DFT results

Task: estimate the PBEsol result for rhombohedral Pd₃S₂ [R32].
Answer: electronic density of states near the Fermi level (within about 0.2 eV) 0.343 states/eV per atom, Drude plasma energy ħω_p averaged over directions 3.156 eV, unscreened plasma energy in the basal plane 3.093 eV, intraband plasma frequency ωp (E ∥ c) 3.277 eV, ρ × λ (directional average) 22.98 10⁻¹⁶ Ω m² and in-plane ρ0 × λ (⊥ c) 23.41 10⁻¹⁶ Ω m²